Simulation summary

formula, system, method, Hirshfeld charge on the La atom [e], Hirshfeld charge on the lone H on the central La [e], Hirshfeld charge on each dimethylamido ligand [e]
gaseous LaH(NMe2)2, name: bis(dimethylamido)hydridolanthanum, ωB97X-D3(BJ), 0.83, -0.31, -0.26